HSE06 hybrid DFT gives C4H12N4O6 in C2/c, no. 15 a calculated direct gap Eg^dir of 5.49 eV and a bandgap calculated with spin–orbit coupling (SOC) of 5.41 eV.
r2SCAN meta-GGA predicts that Mo2RuSe4 in P-1, no. 2 has a number of electrons in occupied 4d states per Ru atom of 7.0, a DOS-weighted average of E − E_VBM over occupied Ru 4d states of -2.93 eV, a number of electrons in occupied 4d states per Mo atom of 5.1, a DOS-weighted average of E − E_VBM over occupied Mo 4d states of -2.80 eV, a number of electrons in occupied 4p states per Se atom of 4.3 and a DOS-weighted average of E − E_VBM over occupied Se 4p states of -3.24 eV.
r2SCAN meta-GGA gives AlBO3 in Pnma a mean net atomic charge of Al from Bader analysis of 2.61 e, a mean net atomic charge of B from Bader analysis of 2.44 e and a mean net atomic charge of O from Bader analysis of -1.68 e.
r2SCAN meta-GGA gives the 119Sn Mössbauer spectrum of BaAgInSn2 in I4mm a tin isomer shift referenced to SnO2 or CaSnO3 of 2.34 mm/s, a Mössbauer quadrupole splitting of tin of 1.31 mm/s, a Vzz(Sn) of -15.7 ×10²¹ V/m² and a η of the EFG at Sn of 0.24.
r2SCAN meta-GGA predicts that NpRb2F7 in C2/c, no. 15 has a Np atomic magnetic moment μ(Np) of 1.78 μ_B.
HSE06 hybrid DFT gives AuLaSrSe2S in Cmcm, no. 63 a calculated direct gap Eg^dir of 2.09 eV, a bandgap calculated with spin–orbit coupling (SOC) of 2.03 eV and a calculated minimum direct band gap with spin-orbit coupling of 2.03 eV.
r2SCAN meta-GGA gives ZnMgScY in P4mm, no. 99 a Vzz(Y) of -2.17 ×10²¹ V/m², a η of the EFG at Y of 0.00, a Vzz(Sc) of 1.21 ×10²¹ V/m², a η of the EFG at Sc of 0.00, a Sc NQCC (absolute value) of 6.44 MHz and a highest nuclear quadrupole resonance frequency of scandium of 1.38 MHz.
r²SCAN+U+rVV10 gives SnFeCs2Br6 in Immm, no. 71 a hole effective mass along b of 1.0 m_0, a hole eff. mass (a direction) of 1.0 m_0 and a mh* along c of 1.1 m_0.